Calculated properties

Formula, Space group, System, Functional, Remark, Surface formation energy [J/m²]
tetragonal LuFe2P2(105), I4/mmm, NM calculation, r2SCAN, -, 1.77
rhombohedral Zr6SiBr12(12-32), R-3, -, r²SCAN+rVV10, perhaps lowered by a distortion, 0.30
Ca4GeTe2, I-42d, (100) surface, r²SCAN+rVV10, -, 0.68
monoclinic Hg2Cd2TeSe3(210), C2, -, r²SCAN+rVV10, -, 0.36
HfGeO4, P21/c, (110) surface, r2SCAN, perhaps lowered by a distortion, 0.68
orthorhombic RbReO4(010), Pnma, -, r²SCAN+rVV10, -, 0.25
Ta2NbW6Os, P4/mmm, (105) surface, r2SCAN, -, 3.21
cubic Mn5As4(100), P-43m, -, r2SCAN, -, 0.62
Tl4V2O7, P-3m1, (20-21) surface, r2SCAN, -, 0.28
TiNb15Co16Ge12Si4, Pm, (100) surface, r2SCAN, -, 2.47
trigonal BiRu2O6(10-12), P-31m, -, r2SCAN, -, 0.90
rock-salt ErSb(100), Fm-3m, -, r²SCAN+rVV10, -, 0.78
triclinic Tl7Sc9O24(11-3), P-1, -, r2SCAN, -, 0.84
defect pyrochlore CsTaTeO6(100), Imma, -, r2SCAN, may be polar, 1.25
monoclinic Ti2Cr2ZnSi7(110), C2/c, -, r2SCAN, -, 1.39
monoclinic Nb3Si5As(001), C2, -, r²SCAN+rVV10, -, 2.14
monoclinic La2NiHfO6(011), P21/c, -, r²SCAN+U, -, 1.33
orthorhombic Mg2SeS(001), Pnma, -, r2SCAN, -, 0.47
Cu3Au-type Pt3Ge(221), -, -, r2SCAN, perhaps lowered by a distortion, 1.22
Ta3VP4, Pmm2, (112) surface, PBEsol, -, 2.46
hexagonal Hf3WC4(20-23), P63/mmc, -, r2SCAN, perhaps lowered by a distortion, 3.00
chalcopyrite ZnSnP2(111), -, -, r²SCAN+rVV10, may be polar, 1.11
CaPt3O6, Cmmm, (001) surface, r2SCAN, may be polar, 1.55
rhombohedral B3C26N3(10-14), R3m, -, r²SCAN+D4, may be polar, 1.73